| compound | space group | case | method | remark | result |
|---|---|---|---|---|---|
| gas-phase reaction SiMe3(NMe2) + NH3 → SiMe3(NH2) + HNMe2 | - | - | ωB97M-V//PBE0-D3(BJ) | not checked against measurements | reaction enthalpy at 298 K 1.3 kJ/mol; Gibbs energy of reaction at 298 K and 1 bar -6 kJ/mol; Gibbs energy of reaction at 500 K and 1 bar -12 kJ/mol; Gibbs energy of reaction at 700 K and 1 bar -18 kJ/mol |
| exchange reaction RuCl4(g) + AlH3(g) → RuHCl3(g) + AlH2Cl(g) | - | - | ωB97M-V//ωB97X-D3(BJ) | not checked against measurements; a ground state's spin is unsure | reaction enthalpy at 298 K -149.7 kJ/mol; Gibbs energy of reaction at 100 °C and 1 bar -158.7 kJ/mol; Gibbs energy of reaction at 200 °C and 1 bar -161.5 kJ/mol; Gibbs energy of reaction at 300 °C and 1 bar -164.4 kJ/mol; Gibbs energy of reaction at 400 °C and 1 bar -167.3 kJ/mol |
| c-In2O3 | - | Co_In, charge +1, spin 1/2, on the In site with 6 O at a mean 2.18 Å, about S6 symmetry, nucleus: In with 6 O at 2.14 to 2.23 Å, 6.35 Å from the atom with the most spin, mean of 6 alike | HSE | - | quadrupole coupling eQVzz/h of ¹¹⁵In -104 MHz; field-gradient asymmetry η 0.80; net spin on the atom (in its Voronoi cell) 0.000 electrons |
| α-GaN | - | H_i-N_i complex, charge 0, atom: N with 1 H at 1.03 Å, 1 N at 1.44 Å and 2 Ga at 1.91 Å, part of the defect | PBEsol ΔSCF on r²SCAN geometries | such values missed their lab check | core-level N 1s binding-energy shift (relative to the perfect crystal) 1.55 eV |
| pseudomorphic Mo on TiN(111), with a full layer of O in the places of the next N | - | 3 monolayers | r²SCAN+rVV10 | an idealized termination | work function 4.50 eV; shortest distance from the first layer to substrate O 2.09 Å; Bader charge per atom of the first layer 0.33 e; magnitude of the top layer's Hirshfeld spin moment per atom 0.00 μB; top layer's d-band centre relative to the Fermi level -0.19 eV |
| surface-bound Al(2,4-pentanedionate)(CH3) on IrAl (110), Al/Ir-terminated | - | acac: acetylacetonate | rev-vdW-DF2 | - | shortest bond from adsorbate Al to surface Ir 2.52 Å; shortest bond from adsorbate Al to surface Al 2.76 Å; shortest bond from adsorbate C to surface Ir 2.21 Å; shortest bond from adsorbate O to surface Al 1.86 Å; Al-C bond length within the adsorbate 1.95 Å; longest C-C bond length within the adsorbate 1.52 Å |
| gas-phase bond fission of YBr3 yielding YBr2 + Br | - | - | r²SCAN-D4//ωB97X-D3(BJ) | not checked against measurements | bond dissociation energy at 0 K 4.72 eV |
| rocksalt ScP | - | - | r²SCAN+rVV10//rev-vdW-DF2 | not checked against measurements; counts from a magnetic state of an element, which rev-vdW-DF2 finds nonmagnetic | harmonic enthalpy of formation at 298 K (from solid Sc and black phosphorus) -1.718 eV/atom |
| zincblende InP | - | N_P-O_P complex, charge 0, Cs symmetry, local vibrational mode: the 2nd highest of 6 | r²SCAN | - | share of the mode's kinetic energy (on the defect's N) 0.94; angle of the motion from a ⟨110⟩ direction (for the defect's N) 2 degrees |
| Cu_4 supported on bare W2N(001) with the tetragonal β-Mo2N structure | - | energetically preferred flat adsorption geometry | GGA-PBEsol | the surface is metastable, as it has a lower form | shortest Cu-Cu distance within the cluster 2.49 Å; shortest distance to a surface N atom 2.02 Å; net Bader charge on the cluster -0.77 e; net Hirshfeld spin moment on the cluster 0.0 μB; adhesion energy against the free cluster frozen in this shape (positive if bound) 11.68 eV |
| one Pb atom on free-standing monolayer 1H-WS2 with a vacancy of one W and three of its S neighbours (cut from the upper face) | - | - | rev-vdW-DF2 on r²SCAN+rVV10 geometries | not checked against measurements; leaving the opening costs more | barrier to pass through the sheet from where it lands (from above) 1.65 eV; barrier to pass through the sheet from where it lands (from below) 1.82 eV |
| amorphous mixed oxide of indium, gallium and zinc in the atomic proportions 2:1:3 | - | Zn atom (bonded to 5 O at 1.94 to 2.43 Å), quenched, defect-free, sample ID 1 | r²SCAN | such values missed their lab check; a learned potential made the glass | quadrupole coupling C_Q of ⁶⁷Zn -19.2 MHz; field-gradient asymmetry η 0.56 |
| Cl atom transfer from adsorbed SiClI3 to the Si-terminated (112) surface of tetragonal MoSi2, leaving SiI3* | - | - | optB88-vdW//rev-vdW-DF2 | the same calculation in rev-vdW-DF2 missed its lab check; an adsorbate has partly split; the barrier may be far too high, as the path may not begin at the reactant's lowest pose; DFT didn't follow the whole path; an earlier saddle may be higher | activation barrier from the adsorbed reactant 0.81 eV |
| Si–C cleavage reaction Si(OSiH3)3–CH3 + H2O in aqueous solution (ethylenediamine-assisted, cluster model of low-k OSG) | - | associative pathway, 3 additional explicit waters, etchant concentration 1 mol/L | ωB97M-V/SMD//B3LYP-D4 | this method missed its lab check | gas-phase electronic part of the Gibbs energy barrier at 25 °C 89.4 kJ/mol; continuum solvation part of the Gibbs energy barrier at 25 °C 2.2 kJ/mol; zero-point part of the Gibbs energy barrier at 25 °C 3.7 kJ/mol; thermal enthalpy part of the Gibbs energy barrier at 25 °C -1.6 kJ/mol; entropic (-TΔS) part of the Gibbs energy barrier at 25 °C 60.9 kJ/mol |
| outward diffusion of H at the Nb(110) surface | - | 1.6 H atoms/nm², from its most stable site 2.15 to 4.3 Å deep to that up to 2.15 Å deep | RPBE on rescaled rev-vdW-DF2 geometries | - | overall barrier (without zero-point energy) 0.33 eV |
| InGaZnO4 with an amorphous structure | - | In atom (bonded to 6 O; 2.70 Å from the defect) at interstitial H (charge +1; as a hydroxyl; nearest metals Zn at 2.2 Å, Ga at 2.4 Å, In at 2.7 Å, Ga at 2.8 Å and In at 2.9 Å) | r²SCAN | not checked against measurements; a learned potential made the glass; without the cell's charged background, about 0.2 eV higher per unit of positive charge; with the core hole its sign may differ | initial-state In 1s binding-energy shift (relative to its element's mean in the defect-free film) -0.03 eV; initial-state In 1s binding-energy shift (relative to the same atom without the defect) 0.05 eV |
| alpha-quartz SiO2 | P3221, No. 154 | Au_i, spin magnetic moments of 1 and 0 μB in charge states 0 and -1, respectively, metastable in charge state 0 | HSE | one charge is never the lowest (negative U); such values missed their lab check | relaxation energy (charge 0, from the geometry of charge -1) 0.95 eV; Huang Rhys factor (charge 0, from the geometry of charge -1) 28; effective phonon energy (charge 0, along the 0/-1 configuration coordinate) 25 meV; relaxation energy (charge -1, from the geometry of charge 0) 1.02 eV; Huang Rhys factor (charge -1, from the geometry of charge 0) 30; effective phonon energy (charge -1, along the 0/-1 configuration coordinate) 25 meV |
| the reaction Al(CH3)3Cl* + Rh(PF3)2* → Rh(CH3)(PF3)2* + Al(CH3)2Cl* on Rh(211) | - | - | harmonic transition-state theory on r²SCAN+rVV10//rev-vdW-DF2 | the same calculation in rev-vdW-DF2 missed its lab check on barriers; a pose with a barely broken bond is lower; only an estimate, as no saddle converged; the slab's lower magnetic state isn't used | log10 of the forward rate constant in s⁻¹ (200 °C, per site at unit coverages) 2.7; log10 of the forward rate constant in s⁻¹ (300 °C, per site at unit coverages) 4.3; log10 of the forward rate constant in s⁻¹ (400 °C, per site at unit coverages) 5.4 |
| diamond cubic Si | Fd-3m, No. 227 | As_Si-Pt_Si complex, charge 0, spin 1/2, about Cs symmetry, nucleus: Si with 1 Pt at 2.33 Å and 3 Si at 2.33 to 2.40 Å, 2.33 Å from the atom with the most spin, mean of 2 alike | HSE | the isotropic part lacks core polarization | isotropic ²⁹Si hyperfine coupling a -93.7 MHz; axial ²⁹Si hyperfine coupling b (A∥ = a + 2b) -16.8 MHz |
| Ca-doped m-ZrO2 (P21/c), 6.25 cat% Ca, with 3.12% compensating O vacancies | - | σ = 0, single SQS configuration, Zr30Ca2O62 | r²SCAN+rVV10 | - | mean Born effective charge of Ca 2.48 e; mean Born effective charge of Zr 5.24 e; mean Born effective charge of O -2.61 e |
| amorphous mixed oxide of indium, gallium and zinc in the atomic proportions 5:1:3 | - | O atom (neighbours Ga at 1.86 Å (which has 4 O), In at 2.10 Å (5 O), In at 2.27 Å (6 O); 2.73 Å from the defect) at an O vacancy (charge +2; the missing O was bonded to 1 In, 1 Ga and 2 Zn; nearest metals Zn at 2.0 Å, Zn at 2.3 Å, In at 2.6 Å, Ga at 2.9 Å and Ga at 3.2 Å) | LAK on r²SCAN geometries | such values missed their lab check; a learned potential made the glass; includes a lasting rearrangement of the glass | quadrupole coupling C_Q of ¹⁷O -5.42 MHz; field-gradient asymmetry η 0.79 |
| amorphous InGaO_x (In/Ga = 1/5) | - | Ga atom (bonded to 5 O; 3.92 Å from the defect) at an O vacancy (charge 0; the missing O was bonded to 3 Ga; nearest metals Ga at 1.5 Å, Ga at 1.6 Å, Ga at 2.3 Å, In at 3.1 Å and Ga at 3.4 Å) | LAK on r²SCAN geometries | such values missed their lab check; a learned potential made the glass | quadrupole coupling C_Q of ⁷¹Ga -15.5 MHz |
| reaction Mo((CH3)3CN)2(N(CH3)2)* → Mo((CH3)3CN)2* + N(CH3)2* on Mo(321) | - | - | rev-vdW-DF2 | this method puts whole depositions too far uphill | reaction energy (each species adsorbed separately) -1.21 eV |
| clean RuAl(110) | - | C atom (bonded to 3 H and Al, and to Ru of the surface) of intact adsorbed AlMe2Cl, at a coverage of 1.00/nm² | PBEsol ΔSCF on r²SCAN+rVV10 geometries | not checked against measurements; at best metastable, as a reacted form is lower | core-level C 1s binding-energy shift (relative to C bonded to 3 H and Al in gaseous AlMe2Cl, after adding the adsorbate-free surface's work function) -1.34 eV |
| C | Fd-3m | Sn on C's site at the perfect 60° dislocation, Burgers vector 1/2⟨110⟩, line along ⟨110⟩, glide plane (111), core structure: glide set, with a 5/7 ring and its core atoms paired along the line, one defect per 10.1 Å of line | HSE06 on r²SCAN geometries | not checked against measurements | most stable charge state (at the core, Fermi level at mid-gap) 0.00 e; most stable charge state (in the bulk, Fermi level at mid-gap) 0.00 e; transition level above the bulk valence band (0/-1, at the core) 3.02 eV; transition level above the bulk valence band (-1/-2, at the core) 4.12 eV |
| amorphous HfO2 with 6.7 OH per nm² | - | Si atom (bonded to N and 3 C) of intact adsorbed SiMe3(NMe2), coverage 0.84 per nm² | PBEsol ΔSCF on r²SCAN+rVV10 geometries | its lab check passed, but had no case like this; one small patch, and a learned potential made the glass | core-level Si 2p3/2 binding energy (from the vacuum level of the adsorbate-free surface, calibrated to one measured line) 105.31 eV |
| gas-phase dissociative electron attachment e⁻ + EtCOMe → CH3CO⁻ + C2H5 | - | parent molecule: 2-butanone | ωB97M-V//ωB97X-D3(BJ) | not checked against measurements | thermochemical threshold energy at 0 K 3.13 eV |
| the gas-phase ion-pair formation e⁻ + SrMe2 → SrMe⁺ + CH3⁻ + e⁻ | - | - | B2GP-PLYP-D3(BJ)//ωB97X-D3(BJ) | not checked against measurements | thermochemical threshold energy at 0 K 7.08 eV |
| amorphous TiO2 surface bearing 4.1 OH groups per nm² | - | reaction O-H* + TiCl4 → O-TiCl3* + HCl at a full inhibitor layer of aniline (bound by aniline + OH* → C6H6N* + H2O; 2.7 per nm²), less one molecule per cell,, cell footprint 1.46 nm² | r²SCAN+rVV10 | not checked against measurements; one patch of a glass that a learned potential made | transition-state energy (relative to the separated reactants) -0.96 eV; activation barrier (from the adsorbed state) 0.98 eV; shift of the transition-state energy by the inhibitor (inhibited less uninhibited surface, each at its best site) 0.11 eV; reaction energy (from the separated reactants to the adsorbed products) -1.14 eV; reaction energy (from the separated reactants to the separated products) -0.77 eV |
| Mg and Sn co-doped wurtzite AlN (12.5% and 12.5% of cation sites, respectively) | - | σ = 0, single SQS configuration, Al36Mg6Sn6N48 | HSE | this method missed its lab check | computed band gap (counting any defect levels) 2.91 eV |
| cadmium–barium neutral-atom pair in isolation | - | lowest electronic state identified | scalar-relativistic r²SCAN | - | highest occupied orbital energy (0.35 Å apart) -2.48 eV; highest occupied orbital energy (0.4 Å apart) -3.07 eV; highest occupied orbital energy (0.45 Å apart) -5.60 eV; highest occupied orbital energy (0.5 Å apart) -5.96 eV; highest occupied orbital energy (0.6 Å apart) -4.99 eV; highest occupied orbital energy (0.7 Å apart) -3.62 eV |
| gas-phase protolysis MoH2Cp2 + HCOOH → MoH2(HCOO)Cp + CpH | - | - | PBE0-D3(BJ)//ωB97X-D3(BJ) | the same calculation in ωB97M-V missed its lab check on activation energies | activation enthalpy at 298 K (from separated reactants, triplet path) 182.9 kJ/mol |